First-principles data

HfNb2C3 [C2/m, no. 12], ordered C2/m structure with 39% unlike-atom pairs
functional: LDA (VWN)
remark: doubtful: it includes the strain energy of another functional's geometry
energy relative to the C2/m order with 44% unlike pairs: 5.225 meV/atom

Zr3CN2 [C2/m, no. 12]
functional: PET-OMAD-S (machine-learned potential)
energy relative to the C2/m order with 44% unlike pairs: 4.922 meV/atom